DFT results

CaMn₂PAs in P3m1 (at 8 GPa) was studied in GGA-PBEsol, where its magnetic moment equals 0.06 Bohr magnetons per atom.
Pd3Ni3GeSi2 in P-6 (at 4 GPa) was studied in GGA-PBEsol, where its relative volume variation equals -1.850 %.
Ti₂MoNbRu₄ in Pmmm (ε_biax = -1.2% in the (100) plane) was studied in GGA-PBE, where its D(E) averaged from about 0.2 eV below to about 0.2 eV above EF equals 0.857 states/eV per atom, its E(ε) − E(0) equals 5.460 meV per atom and its mean in-plane normal stress in the tension-positive convention equals -4.815 GPa.
Within SevenNet-l3i5+D3(BJ) (machine-learned potential), Zn₂PCl in P3m1 (ε_biax = +1% in the (0001) plane) is found to have an atomic volume of 22.8 Å³/atom.